Calculated properties

Q: What does r²SCAN give for delafossite AgInO2 (R-3m)?
A: The shear modulus (Hill average) is 31.56 GPa, the Young's modulus (Hill average) is 87.41 GPa, the elastic constant C11 is 180.6 GPa, the elastic constant C12 is 75.20 GPa, the elastic constant C13 is 86.89 GPa and the elastic constant C33 is 322.6 GPa.

Experiment gives MgSiO3 (enstatite, Pbca) a band gap of 8.8 eV (300 K, normal-incidence specular reflectance).
Task: estimate the DD-RSH-CAM result for MgSiO3 (magnesium metasilicate) (No. 11).
Answer: calculated band gap 9.55 eV